DFT results

## W$_{5}$Ta$_{3}$N$_{8}$ (C2/m)
DFT (PBEsol) results
remark: doubtful
energy of mixing from WN and TaN in the P63mc structure: -19.61 meV/atom